Computed values

NdOBr (P4/nmm, tetragonal), U: 5, valence: 3 by r2SCAN+U, with Nd³⁺ and U = 5 eV => highest filled 4f level in r2SCAN+U -2.8 eV, r2SCAN+U energy of the lowest unoccupied 4f state 4.3 eV
Yb4As2O (I4/mmm, tetragonal), U: 5, valence: 2 by r2SCAN+U, with Yb²⁺ and U = 5 eV => highest filled 4f level in r2SCAN+U -0.6 eV
layered perovskite Nd2Ti2O7, U: 5, valence: 3 by r2SCAN+U, with Nd³⁺ and U = 5 eV => highest filled 4f level in r2SCAN+U -2.0 eV, r2SCAN+U energy of the lowest unoccupied 4f state 4.7 eV